Calculated properties

* NbMo14Al (Cmmm): r2SCAN meta-GGA interband ε2 at 0.5 eV 150, interband ε2 at 0.75 eV 89, interband ε2 at 1 eV 60, interband ε2 at 1.25 eV 40, interband ε2 at 1.5 eV 32, interband ε2 at 2 eV 30
* copper(II) phosphate (P2_1/c): HSE06 hybrid DFT calculated minimum direct band gap 3.91 eV
* davanite (K2TiSi6O15): r2SCAN meta-GGA electron effective mass me* at 7° from a 20 m_e
* SrCdCoF6 (P-31c): r²SCAN+U shifted to the HSE06 gap long-wavelength refractive index 1.49, high-frequency dielectric constant ε∞ 2.21, index of refraction n for 589 nm light 1.50, long-wavelength birefringence 0.023, Δn at 589 nm 0.024, V-number 71
* KPbVBr6 (P-31c): r²SCAN+U+rVV10 V spin moment magnitude (with SOC) 1.86 μB, net spin magnetic moment including spin–orbit interaction 2.00 μB per formula unit
* SrCa2LaRu (P4/mmm): r2SCAN meta-GGA bulk modulus B 30 GPa
* Na2LiUSe4 (Fmmm): r2SCAN meta-GGA average Na Bader charge 0.86 e, average Li Bader charge 0.91 e, average U Bader charge 2.02 e, average Se Bader charge -1.16 e
* Cu3VTe3Se (R3m): r²SCAN shifted to the HSE06 gap long-wavelength refractive index 3.20, high-frequency dielectric constant ε∞ 10.2, index of refraction n for 589 nm light 4.42, long-wavelength birefringence 0.106, Δn at 589 nm 0.362, photon energy at which the direct absorption coefficient reaches 1 μm⁻¹ 1.72 eV